crystal & system & theory & remark & initial-state Zn 1s binding-energy shift (relative to its element's mean in the defect-free film) [eV] & initial-state Zn 1s binding-energy shift (relative to the same atom without the defect) [eV] \\
\hline
low-density a-InGaZnO$_{4}$ (ρ = 5.53 g/cm³) & Zn atom (bonded to 3 O; to 4 O without the defect; 3.77 Å from the defect) at interstitial H (charge -1; as a hydroxyl; nearest metals Ga at 2.4 Å, Ga at 2.5 Å, Zn at 2.5 Å, Zn at 2.7 Å and In at 2.9 Å) & DFT-r2SCAN & not checked against measurements; a learned potential made the glass; metals trap two of the electrons, and in HSE06 such forms are almost never as stable as charge +1; includes a lasting rearrangement of the glass; without the cell's charged background, about 0.2 eV higher per unit of positive charge; with the core hole its sign may differ & 0.94 & 0.43 \\